Computed values

According to r²SCAN, La6Al16Sn16Sb21 (space group P-3m1) has an atomic volume of 32 Å^3/atom. At the r²SCAN level, AlBe$_2$Ir$_5$Hf$_2$ (space group P4/mbm) shows a G-modulus of 134 GPa and a modulus of elasticity of 341 GPa. According to Boltzmann transport at a constant relaxation time (r2SCAN's bands fitted to HSE06's, with spin-orbit coupling), HfS (space group I41md) has a maximum n-type power factor at 300 K (τ = 10 fs) of 19.6 μW/(cm K²), an n-type PF_max (best axis, 300 K, τ = 10 fs) of 21.5 μW/(cm K²), a maximum p-type power factor at 300 K (τ = 10 fs) of 3.0 μW/(cm K²), a maximum p-type power factor along the best axis at 300 K (τ = 10 fs) of 3.9 μW/(cm K²), a S (undoped, T = 300 K) of 124 μV/K and an inertial (conductivity) effective mass at 300 K with 10²⁰ electrons/cm³ of 0.34 m_e. According to r²SCAN, the (311) surface of Mg4As2Te (space group Fd-3m) (remark: perhaps lowered by a distortion) has a γ$_{surf}$ of 0.7 J m⁻².